compound; space group; system; method; defect formation energy [eV]
SbY₃; P1, triclinic; V_Y[0] defect (14-fold site), supercell size: 32 atoms, chemical potential limit: Y-rich; MACE-MPA-0 (machine-learned potential); 1.81
Be₁₂Nb; I4/mmm, tetragonal; V_Be[0] defect (14-fold site), supercell size: 52 atoms, chemical potential limit: Nb-rich; MACE-MPA-0 (machine-learned potential); 1.23